First-principles data

At the PBE0-D4//rev-vdW-DF2 level, the sublimation Mo2(iPr-amd)2(OAc)2(s) → Mo2(iPr-amd)2(OAc)2(g) (molecular crystal in the P-1 structure, primitive cell of 1 formula unit) (remark: the same calculation in rev-vdW-DF2 missed its lab check on differences between like compounds) shows a ΔE_sub (static, no vibrations) of 145.2 kJ/mol, a sublimation enthalpy at 298 K, estimated as the static lattice energy magnitude minus 2RT of 140.2 kJ/mol and a D4 vdW part of the vibrationless sublimation energy of 176.6 kJ/mol.

According to PBE0-D4//rev-vdW-DF2, solid Rh(cod)(C5H5) (molecular crystal, space group P21/c, 4 formula units per primitive cell, hypothetical packing copied from the Co analogue) (remark: the same calculation in rev-vdW-DF2 missed its lab check on differences between like compounds) has a ΔE_sub (static, no vibrations) of 94.5 kJ/mol, an enthalpy of sublimation at 298 K of 89.0 kJ/mol and a D4 vdW part of the vibrationless sublimation energy of 103.5 kJ/mol.

According to r2SCAN+rVV10//rev-vdW-DF2, solid Zr(C9H20N3)2Cl2 (C9H20N3 has SMILES CCN=C([N-]C(C)(C)C)N(C)C) (molecular solid, space group P21/c, 4 f.u. per primitive cell, ordered approximation to the disordered crystal) (remark: the same calculation in rev-vdW-DF2 missed its lab check on differences between like compounds) has a ΔE_sub (static, no vibrations) of 168.8 kJ/mol and a sublimation enthalpy at 298 K, estimated as the static lattice energy magnitude minus 2RT of 163.8 kJ/mol.

According to PBE0-D4//rev-vdW-DF2, solid Mo(C15H22)(CO)3 (C15H22 has SMILES Cc1ccc2c(c1)C(C)(C)CCCC2C) (molecular crystal, space group P212121, 4 formula units per primitive cell, hypothetical packing copied from the Cr analogue) (remark: the same calculation in rev-vdW-DF2 missed its lab check on differences between like compounds) has a ΔE_sub (static, no vibrations) of 113.1 kJ/mol, a sublimation enthalpy at 298 K, estimated as the static lattice energy magnitude minus 2RT of 108.1 kJ/mol and a D4 vdW part of the vibrationless sublimation energy of 111.7 kJ/mol.